Q: What does PBEsol ΔSCF on r²SCAN+rVV10 geometries give for a surface Ru atom (bonded to H and 9 Ru; level with the adsorbate-free surface's top heavy atom) beside reacted SiMe3(OEt) (split into C4H11OSi (on Ru) and CH3 (on Ru)) on clean Ru(0001) (coverage 0.99 × 10¹⁴ cm⁻²) (remark: its lab check passed, but had no case like this; other products may be lower)?
A: The binding energy of the Ru 3d5/2 photoemission line (zero at the Fermi level, calibrated using one measured line) is 279.72 eV and the ΔE_B(Ru 3d5/2) relative to the substrate line is -0.27 eV.

Task: estimate the PBEsol ΔSCF on r²SCAN+rVV10 geometries result for a Ru atom (in C12H13Ru; bonded to 7 C, and to 2 Al and Ru of the surface) of reacted (benzene)(1,3-cyclohexadiene)ruthenium (split into C12H13Ru (on Al and Ru) and H (on Ru)) on clean RuAl(110) (coverage 1.00 × 10¹⁴ cm⁻²) (remark: its lab check passed, but had no case like this; its calibration, in a metal, may not carry over; other products may be lower; less sure for a transition metal in a compound).
Answer: binding energy of the Ru 3d5/2 photoemission line (zero at the Fermi level, calibrated using one measured line) 279.79 eV